Simulation summary

| Crystal | Symmetry | Case | Functional | Result |
|---|---|---|---|---|
| WMoCo$_6$ | P-6m2 | - | DFT-PBEsol | magnetic moment per atom 0.19 μB per atom |
| PbHg$_4$S$_5$ | Imm2 | (100) in-plane biaxial strain of -1% | HSE06@PBE | calculated energy gap 1.21 eV |
| CsRbPb$_2$I$_6$ | P4/mmm | - | DFT-PBEsol | volume per atom 48.6 Å³ per atom |
| SrZrO$_3$ | I4/mcm | cell parameters taken from SrTiO$_3$ | hybrid DFT (HSE06) | calculated smallest valence-to-conduction band gap at the same k-point 5.709 eV |
| ZrSn3S8 | - | sheet, -1.2% biaxial strain in its plane | hybrid DFT (HSE06) | calculated energy gap 1.63 eV |
| Cd1 Cl4 Mg1 | - | atomically thin sheet, uniaxially strained in-plane by +4%, normal to a shortest lattice vector | DFT-PBEsol | softest optical mode frequency at q = 0 (negative if unstable) 68.39 cm⁻¹ |
| HfTi$_2$VO$_8$ | P2/m | - | r2SCAN+rVV10 | magnetic moment per atom 0.08 μB per atom |
| LaBiAl$_2$O$_6$ | R32 | - | DFT-PBEsol | m$_e$* 0.32 m_e |